BeZnTe2 in I-42d
functional: GGA-PBEsol
bulk modulus K: 55 GPa